First-principles data

w-aluminum nitride, defect pair of a C substitutional on N and a Be substitutional on Al, charge +1, spin 1/2, about Cs symmetry, nucleus: Al with 3 N at 1.85 to 1.91 Å and 1 C at 2.23 Å, 2.23 Å from the atom with the most spin, mean of 2 alike by DD-PBE0 on HSE06 geometries (remark: this charge is never the stable one; the isotropic part lacks core polarization) => isotropic ²⁷Al HFCC 55.9 MHz, ²⁷Al dipolar hyperfine coupling b (A∥ = a_iso + 2b) 10.3 MHz